Calculated properties

Formula & Functional & Segregation free energy at grain boundaries (ΔF_seg) [eV] & GB segregation energy at the energetically preferred site [eV] & Volume change per dissolved impurity atom [Å3] \\
\hline
Al alloyed with Mn (T = 600 K) & r2SCAN & -0.087 & -0.162 & -4.15 \\
Cu alloyed with Nb (T = 650 K) & r2SCAN & -0.697 & -0.826 & 8.15 \\
Cu alloyed with Te (T = 450 K) & r2SCAN & -1.01 & -1.24 & 13.4 \\
Cu alloyed with C (T = 850 K) & r2SCAN & -0.702 & -0.960 & 9.58 \\